Calculated properties

- MgSiP2 (010) (Pna21, no. 33), 12.1 Å film: LDA electron affinity 3.97 eV
- BN (P-6m2), sheet, 2 layers: HSE06 (remark: doubtful: differences from other cells or methods may come from unequal k-meshes, smearings or other settings) electron affinity 0.85 eV; vs observed: BN (cubic, F-43m): electron affinity -0.3 eV
- B3PAsSb (P3m1), (11-20) surface, 6.8 Å film: WC electron affinity 4.64 eV
- WMo2S6 (Cm, no. 8), freestanding sheet, 2 layers: PBE (remark: doubtful) electron affinity 3.94 eV
- cubic BAs (F-43m), (110) surface, 15.3 Å film: PBE+D3(BJ) electron affinity 4.68 eV
- alpha-MoO3, freestanding sheet, 2 layers: PBEsol electron affinity 6.56 eV; vs observed: MoO3 (Pnma): electron affinity 6.4 eV
- AlB3N2P2 (Cm, no. 8), freestanding sheet, 1 layer: PBE+D3(BJ) electron affinity 3.64 eV
- monoclinic HfO2 (010) (P21/c, no. 14), 5.2 Å film: PBE electron affinity 1.41 eV; vs observed: HfO2 (phase not stated): electron affinity 2.5 eV